At the PBEsol+DMFT level, a neutral Ge vacancy in La3CrAl3Ge2 (P31m) (27-atom cell) shows a largest paramagnetic-state d-shell local moment at long times of 3.307 Bohr magnetons and a maximum short-time (τ = 0) d-shell moment of 3.583 Bohr magnetons.
At the PBEsol+DMFT level, H_O (site 2 of 4) in CuSeO4 (P-1, no. 2) (1 in 24) shows a largest paramagnetic-state d-shell local moment at long times of 0.877 Bohr magnetons and a maximum short-time (τ = 0) d-shell moment of 0.952 Bohr magnetons.